crystal  space group  system  functional  remark  result
dimolybdenum nitride (Mo₂N)  I4₁/amd, no. 141  random substitution of nitrogen by hydrogen, 6.2 per 100 lattice sites, or 19% of the N sites  PBEsol  the perfect host distorts too; even the perfect host changes shape in PBEsol, so it may not keep this structure  shortest H–H distance 2.79 Å; shortest H–N distance 2.86 Å; shortest H–Mo distance 1.95 Å; shortest N–N distance 2.75 Å; shortest N–Mo distance 2.05 Å; shortest Mo–Mo distance 2.66 Å
copper dialuminide (CuAl₂)  I4/mcm, no. 140  hydrogen atoms inserted at random interstitial positions, 11.9 per 100 lattice sites  PBEsol  -  shortest H–H distance 2.16 Å; shortest H–Cu distance 3.09 Å; shortest H–Al distance 1.66 Å; shortest Cu–Cu distance 2.44 Å; shortest Cu–Al distance 2.46 Å; shortest Al–Al distance 2.67 Å
cobalt disilicide (CoSi₂)  Fm3̄m, no. 225  hydrogen atoms inserted at random interstitial positions, 2.9 per 100 lattice sites  PBEsol  -  shortest H–H distance 2.47 Å; shortest H–Co distance 1.47 Å; shortest H–Si distance 1.90 Å; shortest Co–Co distance 3.64 Å; shortest Co–Si distance 2.24 Å; shortest Si–Si distance 2.51 Å